## Cd2HgSSe2 (Cmc21), (010) surface, 3.7 Å film
HSE results
surface formation energy: 0.19 J m-2

## orthorhombic MnTiSb (0 0 1) surface (#62), 11.7 Å thin film
GGA-PBEsol results
surface formation energy: 1.84 J m-2

## AuNi3Sn3 (Cm), (010) surface, 10.0 Å film
GGA-PBEsol results
surface formation energy: 1.32 J m-2

## Pd2Au6Al (C2/m), (110) surface, 8.7 Å film
HSE results
remark: doubtful: it includes the strain energy of another functional's geometry
surface formation energy: 1.16 J m-2